Simulation summary

MgZnSi2Sb4 [I-4] | DD-r²SCANH with spin-orbit coupling | DD-r²SCANH direct–fundamental gap difference E_g,dir − E_g 0.09 eV
cubic hafnium(IV) nitride [#220] | DD-r²SCANH with spin-orbit coupling | DD-r²SCANH direct–fundamental gap difference E_g,dir − E_g 0.00 eV
ferroelectric LiTaO3 [R3c] | DD-r²SCANH with spin-orbit coupling | DD-r²SCANH direct–fundamental gap difference E_g,dir − E_g 0.02 eV
SrCa3O4 [Cmmm] | DD-r²SCANH with spin-orbit coupling | DD-r²SCANH direct–fundamental gap difference E_g,dir − E_g 0.03 eV